Task: estimate the ωB97M-V//ωB97X-D3(BJ) result for the gas-phase dissociative ionization e⁻ + SnF4(thf) → SnF3(thf) + F⁺ + 2 e⁻ (thf: tetrahydrofuran) (remark: not checked against measurements).
Answer: thermochemical threshold energy at 0 K 22.22 eV

Q: What does r²SCAN-D4//ωB97X-D3(BJ) give for the gas-phase dissociative electron attachment e⁻ + SeO2Cl → SeOCl⁻ + O (remark: not checked against measurements; a ground state's spin is unsure)?
A: The thermochemical threshold energy at 0 K is 0.57 eV.

Q: What does B2GP-PLYP-D3(BJ)//ωB97X-D3(BJ) give for the gas-phase dissociative ionization e⁻ + ZnCl(OSiH3) → Zn(OSiH3) + Cl⁺ + 2 e⁻ (remark: not checked against measurements)?
A: The thermochemical threshold energy at 0 K is 17.27 eV.

Q: What does B2GP-PLYP-D3(BJ)//ωB97X-D3(BJ) give for the gas-phase ion-pair formation e⁻ + CH2=C=O → CHCO⁺ + H⁻ + e⁻ (parent molecule: ketene) (remark: not checked against measurements)?
A: The thermochemical threshold energy at 0 K is 13.83 eV.